DFT results

DFT (r2SCAN) predicts that the recoil ejection of SiO2 from the surface of Si0.5Ge0.5(100)-2×1:H (one per dimer atom) + O (1.6 per nm²) (kick along the outward normal to the group SiO2 as a whole with ligands that it shared with its neighbours, which has 1 Si-Si, 1 Si-Ge and 2 O-Si bonds to the surface and whose Si lies 2.70 Å below the highest atom, 1.22 nm² cell at 0 K) has a length of its Si-Si bond to the surface (before the kick) of 2.38 Å, a length of its Si-Ge bond to the surface (before the kick) of 2.34 Å, a mean length of its O-Si bonds to the surface (before the kick) of 1.64 Å, a mean Si-O bond length within the group (before the kick) of 1.62 Å and a total Bader charge of the group (before the kick) of -1.44 e.